Calculated properties

| formula | space group | system | method | remark | result |
|---|---|---|---|---|---|
| the gas-phase dissociation ZrClBr3 → ZrBr3 + Cl | - | - | B2GP-PLYP-D3(BJ)//ωB97X-D3(BJ) | not checked against measurements | bond dissociation energy at 0 K 4.94 eV |
| cleavage of the In–O bond by H2O2 (O–O bond retained) in water for the In(OH)2(H2O)-OIn(OH)2(H2O) cluster model of In2O3 | - | 3 extra explicit H2O, [etchant] = 1 M, incoming ligand coordinates to the metal first | r2SCAN-D4/SMD//B3LYP-D4 | this method missed its lab check; the metal has fewer neighbors than in many solids, so may react far more easily than its film; the metal may hold too few waters; ωB97M-V's barriers on metals are below measured ones; forms with a further bridge, which can be much lower, were left out | Gibbs energy barrier at 25 °C (largest rise from the reactants or any minimum reached first) 39.5 kJ/mol; log10 of the Eyring rate per bond in s⁻¹ (25 °C, 1 mol/L of etchant) 5.9 |
| bare α-Al2O3(0001) | - | reaction AlMe3 → AlMe2* + Me* (dissociative adsorption), simulation cell of area 1.37 nm² | r2SCAN+rVV10 | the path is probably at a poor site | length of the new Al-O bond in the product 1.91 Å; length of the new C-Al bond in the product 1.96 Å |
| gaseous CCl2Br | - | name: bromodichloromethyl radical | binary-encounter-Bethe (BEB) theory on Hartree-Fock orbitals with an ωB97M-V threshold | not checked against measurements | peak total electron-impact ionization cross section 11.5 Å²; electron energy at the peak of the ionization cross section 70 eV |
| TiF3(a) → TiF2(a) + F(a) on the Al-terminated (110) face of Al3Ti | - | - | rev-vdW-DF2 | - | Ti-F distance in the transition state (breaking bond) 3.12 Å; magnitude of the transition state's imaginary frequency (rigid slab) 148 cm-1; net Bader charge on the adsorbate in the transition state -1.63 e; zero-point correction to the forward barrier -0.02 eV |
| bare anatase TiO2(101) | - | ordered monolayer of the phosphonic acid C11H25O3P (R-PO(OH)2 → RPO3H* + H*, R = undecyl, H* on a surface anion), 3.45 molecules per nm², 2 per cell | BEEF-vdW on rev-vdW-DF2 geometries | not checked against measurements | reaction energy per molecule (from the uncoated surface and the gas, negative if favourable) -2.33 eV |
| pristine copper (111) substrate | - | B atom (bonded to 3 H, and to 3 Cu of the surface) of intact adsorbed BH3, coverage 1.14 × 10¹⁴ cm⁻² | PBEsol ΔSCF on r2SCAN+rVV10 geometries | its lab check passed, but had no case like this | core-level B 1s binding energy (from the Fermi level, calibrated to one measured line) 188.11 eV |
| Zr-doped wurtzite Al0.75Sc0.25N with Zr on 12.5% of cation sites and charge-compensating vacancies on 4.17% of cation sites | - | no applied stress, one SQS realization with cell contents Al28Sc12Zr6N48, uniformly poled (one domain) | DFT-HSE06 | the same calculation in r2SCAN+rVV10 missed its lab check | piezoelectric constant d33 26.9 pm/V; piezoelectric constant d31 -8.9 pm/V; piezoelectric constant d15 -1.5 pm/V; piezoelectric constant d33,f of a clamped film (along c) 15.48 pm/V |
| tungsten (W) | Im-3m | F interstitial, F absorbed from F2 gas into its preferred site, coordinated to 4 W | r2SCAN+rVV10 on rescaled r2SCAN geometries | not checked against measurements | solution energy (without zero-point energy) 2.84 eV; solution energy (with zero-point energy from r2SCAN) 2.90 eV |
| monoclinic hafnia | - | Al–H defect pair (Al_Hf–H_i), charge -2, C1 symmetry, local vibrational mode: the 3rd highest of 3 | HSE06 at r2SCAN's lattice | - | harmonic wavenumber 1012 cm-1 |
| pristine TiN(100) | - | tricarbonyl(trimethylenemethane)ruthenium adsorbed on a full inhibitor layer of butylamine (bound by BuNH2 → C4H10N* + ½ H2; 5.6 per nm²), less one molecule per cell,, supercell area of 1.78 nm² | rev-vdW-DF2//r2SCAN+rVV10 | not checked against measurements; its electronic state is in doubt | molecular adsorption energy (negative if bound) -0.63 eV |
| amorphous SiO2 with 4.1 F per nm² | - | etch step (*O)SiF3 + CF2(g) → SiF3-CF2-*O (CF2 inserting into the Si-O back bond; once the site has reacted with 1 HF), at a site with one Si that starts bonded to F at 1.56, F at 1.57, F at 1.57 and O at 1.61 Å, whose 1.61 Å bond breaks, 1.45 nm² cell | transition-state theory on r2SCAN+rVV10 | this method missed its lab check on barriers; one patch of a glass that a learned potential made; one site of one small amorphous model; the surface is metastable, as it has a lower form | log10 of the rate of crossing the barrier in s⁻¹ (from the gas at 1 Torr, per free site, 25 °C) -4.1; log10 of the rate of crossing the barrier in s⁻¹ (from the gas at 1 Torr, per free site, 250 °C) -2.3; log10 of the rate of crossing the barrier in s⁻¹ (from the gas at 1 Torr, per free site, 600 °C) -1.2; log10 of the rate constant of crossing the barrier in s⁻¹ (from the adsorbed state, 25 °C) 2.7; log10 of the rate constant of crossing the barrier in s⁻¹ (from the adsorbed state, 250 °C) 5.6 |
| short-circuited capacitor of tetragonal P4mm BaTiO3(001) with Ir-terminated IrAl(001) electrodes | - | 16 cation planes thick, ending in TiO2 below and BaO above, CsCl-type IrAl strained to fit the film, abrupt single-domain model, polarized away from the top interface | LDA on r2SCAN+rVV10 geometries | the same calculation in HSE06 missed its lab check; the electrode is strained by up to 6.2%; carriers spilled into the film in r2SCAN+rVV10, so barriers and fields reflect a pinned band edge, not the interface | electron barrier (interface that the polarization points away from) -0.24 eV; electron barrier (interface that the polarization points toward) -0.14 eV; hole barrier (interface that the polarization points away from) 2.02 eV; hole barrier (interface that the polarization points toward) 1.92 eV |
| MoO2I adsorbed on Si-terminated Mo5Si3(110) | - | - | RPBE//rev-vdW-DF2 | the same calculation in rev-vdW-DF2 missed its lab check on binding energies | harmonic free energy of adsorption at 10 Pa (200 °C) -1.24 eV; harmonic free energy of adsorption at 10 Pa (300 °C) -0.93 eV; harmonic free energy of adsorption at 10 Pa (400 °C) -0.61 eV |
| amorphous In-Ga-Zn oxide (In:Ga:Zn = 1:1:2) | - | O atom (neighbours Ga at 1.78 Å (which has 3 O), Zn at 1.96 Å (4 O), Zn at 2.02 Å (4 O); 3.41 Å from the defect) at an O vacancy (charge +2; the missing O was bonded to 1 In, 1 Ga and 2 Zn; nearest metals Zn at 2.4 Å, In at 2.5 Å, Zn at 2.7 Å, Zn at 2.9 Å and Ga at 3.0 Å) | LAK with a full core hole on r2SCAN geometries | such values missed their lab check; a learned potential made the glass; includes a lasting rearrangement of the glass | shift of the onset of the O K-edge absorption (relative to the same atom without the defect) -1.12 eV; shift of the centroid of the O K-edge absorption (relative to the same atom without the defect) -0.13 eV |
| 1T-hafnium disulphide | P-3m1 | Sc-on-Hf substitution | DD-RSH-CAM + a hydrogenic model with r2SCAN's band mass | less sure for a partly filled d or f shell; this method missed its lab check | transition level above valence band (0/-1) 0.03 eV; transition level below conduction band (0/-1) 2.02 eV |